Relaxed structures from a DFT study of a free-standing (101) film of 8 cation layers cut from polar orthorhombic (Pca21) HfO2; polar axis c, with 3 HF taken up on each face per 36 Å² cell

They can include metastable forms, forms that only their symmetry keeps from distorting, and reference structures, such as a clean host or a free molecule. Many lattices were held, and may come from another functional. Learned potentials proposed many of the starting structures, and made any amorphous part.

A film (6 F, 6 H, 16 Hf and 32 O atoms), relaxed in r2SCAN+rVV10:
60
Lattice="5.0147 0 0 0 7.2581 0 0 0 31.7" pbc="T T F"
H 2.39 6.542 6.996
O 2.512 0.136 7.436
H 3.489 0.204 7.61
F 1.404 4.079 7.631
F 4.938 0.591 8.144
H 2.733 2.25 8.453
F 4.444 3.11 9.25
O 2.269 2.084 9.288
Hf 1.391 0.098 9.419
O 2.543 5.658 9.447
Hf 1.193 4.131 9.563
O 0.122 5.835 9.912
O 0.413 1.132 10.97
O 2.725 0.23 11.141
Hf 3.697 2.136 11.072
O 2.413 3.834 11.172
Hf 3.638 5.56 11.271
O 4.896 3.849 11.634
O 4.703 6.459 12.823
Hf 1.356 0.329 12.861
O 2.762 2.064 12.888
O 2.332 5.585 12.982
Hf 1.368 3.683 13.143
O 0.309 1.963 13.62
O 2.331 0.231 14.665
O 0.302 4.54 14.657
Hf 3.682 5.728 14.697
O 2.681 3.692 14.825
Hf 3.704 1.831 14.95
O 4.732 0.078 15.475
O 4.739 2.657 16.507
O 2.675 5.612 16.465
Hf 1.363 3.846 16.55
O 2.367 1.814 16.655
Hf 1.343 7.221 16.782
O 0.296 5.455 17.307
O 2.378 3.748 18.318
O 0.311 0.754 18.359
Hf 3.697 1.957 18.358
O 2.688 7.176 18.468
Hf 3.728 5.352 18.645
O 4.76 3.563 19.149
O 2.624 1.836 20.076
Hf 1.357 0.061 20.205
O 4.697 6.13 20.242
O 2.277 5.343 20.287
Hf 1.378 3.452 20.454
O 0.281 1.7 21.008
O 2.472 0.025 21.903
O 2.881 3.46 21.947
O 0.391 4.402 22.088
Hf 3.549 5.466 22.07
Hf 3.691 1.622 22.26
F 4.757 7.054 22.793
H 0.499 3.899 22.914
F 4.911 2.303 23.715
F 3.09 5.26 23.924
H 1.459 1.709 24.035
O 2.437 1.659 24.123
H 2.701 2.383 24.704

A film (6 F, 6 H, 16 Hf and 32 O atoms), relaxed in r2SCAN+rVV10:
60
Lattice="5.0147 0 0 0 7.2581 0 0 0 31.7" pbc="T T F"
H 2.4 6.519 6.976
O 2.517 0.118 7.408
H 3.494 0.191 7.582
F 1.406 4.069 7.604
F 4.942 0.581 8.119
H 2.74 2.238 8.425
F 4.448 3.099 9.224
O 2.275 2.072 9.26
Hf 1.396 0.086 9.393
O 2.548 5.645 9.42
Hf 1.198 4.119 9.537
O 0.128 5.823 9.887
O 0.419 1.121 10.943
Hf 3.702 2.124 11.045
O 2.73 0.216 11.114
O 2.417 3.821 11.146
Hf 3.643 5.547 11.246
O 4.9 3.836 11.609
Hf 1.362 0.316 12.835
O 4.708 6.447 12.798
O 2.766 2.05 12.861
O 2.337 5.572 12.958
Hf 1.372 3.67 13.119
O 0.313 1.948 13.594
O 2.334 0.221 14.64
O 0.306 4.524 14.633
Hf 3.687 5.715 14.673
O 2.684 3.673 14.801
Hf 3.709 1.816 14.923
O 4.734 0.064 15.456
O 2.67 5.596 16.43
O 4.748 2.641 16.478
Hf 1.371 3.833 16.53
O 2.373 1.802 16.638
Hf 1.349 7.205 16.763
O 0.293 5.438 17.28
O 0.315 0.731 18.346
Hf 3.714 1.942 18.326
O 2.384 3.751 18.308
O 2.683 7.137 18.445
Hf 3.747 5.341 18.631
O 4.779 3.538 19.129
O 2.609 1.808 20.001
Hf 1.368 0.051 20.2
O 4.701 6.125 20.21
O 2.273 5.332 20.311
Hf 1.421 3.413 20.416
O 0.308 1.701 21.023
O 2.534 0.033 21.887
O 2.937 3.426 21.896
F 0.359 4.333 21.996
Hf 3.559 5.441 22.062
Hf 3.769 1.6 22.336
O 4.804 6.958 22.848
H 0.604 6.846 23.35
F 4.914 2.255 23.822
F 2.766 5.296 23.817
H 1.446 1.957 24.02
O 2.411 1.754 24.129
H 2.761 2.428 24.724

A film (6 F, 6 H, 16 Hf and 32 O atoms), relaxed in r2SCAN+rVV10:
60
Lattice="5.0147 0 0 0 7.2581 0 0 0 32.1" pbc="T T F"
H 2.185 6.994 6.995
O 2.309 0.44 7.642
H 3.278 0.588 7.754
F 1.419 4.264 7.782
F 4.778 0.505 8.467
H 3.361 5.727 8.792
F 4.475 3.132 9.452
O 2.716 5.736 9.507
Hf 1.33 0.236 9.697
Hf 1.272 4.013 9.701
O 2.16 2.114 9.751
O 0.296 5.755 10.217
O 0.22 1.001 11.252
Hf 3.608 2.182 11.276
O 2.628 0.143 11.427
O 2.441 4.032 11.384
Hf 3.761 5.614 11.583
O 4.891 3.784 11.91
O 2.697 2.1 13.079
Hf 1.37 0.334 13.162
O 4.775 6.376 13.151
O 2.4 5.572 13.324
Hf 1.354 3.724 13.4
O 0.305 1.951 13.912
O 2.376 0.258 14.933
O 0.3 4.493 14.964
Hf 3.695 5.707 15.019
O 2.677 3.65 15.12
Hf 3.734 1.84 15.241
O 4.756 0.063 15.773
O 2.639 5.602 16.74
O 4.75 2.623 16.819
Hf 1.375 3.821 16.846
O 2.371 1.791 16.975
Hf 1.335 7.208 17.101
O 0.269 5.421 17.594
O 2.388 3.757 18.628
O 0.297 0.705 18.687
Hf 3.705 1.934 18.657
O 2.672 7.115 18.785
Hf 3.753 5.334 18.969
O 4.777 3.521 19.47
O 2.582 1.804 20.314
Hf 1.367 0.04 20.541
O 4.706 6.102 20.555
O 2.273 5.316 20.66
Hf 1.412 3.403 20.757
O 0.302 1.684 21.371
O 2.549 0.031 22.217
O 2.936 3.4 22.24
F 0.352 4.309 22.346
Hf 3.557 5.424 22.4
Hf 3.781 1.587 22.699
O 4.807 6.933 23.198
H 0.606 6.808 23.699
F 2.729 5.299 24.141
F 4.925 2.232 24.188
H 1.457 1.93 24.386
O 2.42 1.72 24.492
H 2.774 2.376 25.105

A film (6 F, 6 H, 16 Hf and 32 O atoms), relaxed in r2SCAN+rVV10:
60
Lattice="5.0147 0 0 0 7.2581 0 0 0 30.6" pbc="T T F"
H 2.282 1.677 7.017
O 2.547 0.783 7.306
F 1.689 3.45 7.303
F 0.039 0.615 7.425
H 3.542 0.782 7.366
H 3.153 5.628 7.908
O 2.569 5.692 8.674
F 4.369 2.987 8.801
Hf 1.216 0.169 8.962
Hf 1.238 3.929 9.144
O 0.121 5.618 9.081
O 1.869 2 9.662
O 4.451 0.538 10.068
Hf 3.796 5.804 10.604
Hf 3.699 2.262 10.734
O 2.495 4.152 10.835
O 1.994 6.883 10.905
O 4.987 3.909 10.988
O 2.504 1.967 12.385
O 4.502 6.329 12.412
O 5.009 1.804 12.521
Hf 1.242 3.663 12.631
Hf 1.275 0.145 12.741
O 1.973 5.457 13.254
O 4.467 3.963 13.722
Hf 3.776 2.012 14.227
Hf 3.776 5.764 14.35
O 2.523 0.335 14.463
O 0.017 0.201 14.603
O 1.955 3.073 14.559
O 4.463 2.566 16.046
O 2.525 5.437 16.002
O 0.017 5.303 16.14
Hf 1.27 7.133 16.255
Hf 1.269 3.626 16.377
O 1.962 1.675 16.881
O 4.481 0.181 17.349
Hf 3.785 5.494 17.863
Hf 3.752 1.975 17.973
O 2.504 3.834 18.083
O 5.014 3.671 18.22
O 1.997 6.567 18.192
O 2.484 1.728 19.617
O 4.505 6.014 19.699
O 5.007 1.486 19.768
Hf 1.197 3.376 19.87
Hf 1.292 7.092 20.001
O 1.948 5.101 20.535
O 4.382 3.639 20.941
O 2.633 0.02 21.523
Hf 3.751 1.71 21.46
Hf 3.728 5.47 21.642
F 1.87 2.653 21.803
O 0.067 7.204 21.93
H 0.651 0.01 22.696
H 1.04 4.856 23.237
F 2.551 5.024 23.179
F 4.214 2.188 23.299
O 0.045 4.854 23.297
H 4.797 3.958 23.583
